{"compound": "bilayer of H-WSeTe (Se-W-Te from the bottom) on H-WSeTe (Te-W-Se from the bottom) midway between AbA BaB and AbA CbC stacking", "system": "atomic planes listed from the bottom, A/B/C for anions and a/b/c for cations", "method": "DFT (LDA)", "remark": "not checked against measurements", "relative stacking energy (AbA BaB set to zero) [meV per unit cell]": 27.85, "vdW gap d_vdW (atomic plane to atomic plane) [Å]": 3.166}
{"compound": "a bilayer of H-WSTe (S-W-Te from the bottom) on H-WSTe (Te-W-S from the bottom) with its upper layer shifted 7/12 of the cell's long diagonal from AbA AcA stacking", "system": "sites lettered from the bottom, anions in capitals, AbA BaB is at 1/3", "method": "r²SCAN+rVV10", "remark": "not checked against measurements", "relative stacking energy (AbA BaB set to zero) [meV per unit cell]": 9.90, "vdW gap d_vdW (atomic plane to atomic plane) [Å]": 3.099}
{"compound": "a bilayer of H-MoSeTe (Se-Mo-Te from the bottom) on H-MoSeTe (Te-Mo-Se from the bottom) in AbA AcA stacking", "system": "sites lettered from the bottom, anions in capitals", "method": "HSE06-D3(BJ) on r²SCAN+rVV10 geometries", "remark": "not checked against measurements; sensitive to the layer spacing, which this method didn't relax", "relative stacking energy (AbA BaB set to zero) [meV per unit cell]": 141.53}